| formula | space group | functional | remark | result |
|---|---|---|---|---|
| In4NSb3 | P3m1 | PET-MAD-S 1.6 (machine-learned potential) | - | softest optical mode frequency at q = 0 (negative if unstable) 26.74 cm^-1 |
| Na2CdGeSeS3 | Cm | HSE06 | doubtful: it includes the strain energy of another functional's geometry | ΔH_mix relative to Na2CdGeSe4 (I-42m) and Na2CdGeS4 (I-42m) 3.076 meV atom⁻¹ |